First-principles data

With PET-MAD-S 1.6 (machine-learned potential), we obtain for Ba3CaF4Cl4 [I4mm] a maximum zone-centre vibrational frequency of the computational cell of 324.3 cm^-1 and a ΔE_mix vs. P4/nmm CaFCl and P4/nmm BaFCl of 26.08 meV/atom.
Calculations on the (010) surface of Ge2N2O [Cmc2_1] (film thickness 11.6 Å) with HSE06@PBE yield a computed direct band gap of 3.057 eV.